Simulation summary

With r2SCAN, we obtain for CaCdC2O6 (R-3) a static k value of 9.1.
With LDA, we obtain for Fr2AsOF5 (I4mm) a static k value of 5.4.
Calculations on CsClF2 (P63/mmc) with PBEsol yield a static k value of 6.4.
Calculations on C18H4F4N4O4 (P-1) with r2SCAN+D4 yield a static k value of 3.7.
With PBEsol, we obtain for LiZn2ScO4 (I-42m) a static k value of 8.3.
With PBEsol, we obtain for Ga2Hf2O7 (C2/m) a static k value of 21.5.
Calculations on La2Se2HF (P-6m2) with PBEsol yield a static k value of 16.3.
Calculations on LaCuOTe (P4/nmm) with r2SCAN+D4 yield a static k value of 18.7.
With PBEsol, we obtain for GaAl4N5 (I-4) a static k value of 8.8.
Calculations on ordered Ge0.5Si0.5O2 (I41md) (+3% (001) biaxial strain, out-of-plane dimension fixed) with r2SCAN yield a static k value of 22.9.
With r2SCAN, we obtain for α-UCdO4 ((0001) biaxial strain, ε = +3%) a static k value of 22.9.
With PBEsol, we obtain for Li3WO3H3 (R3) a static k value of 10.2.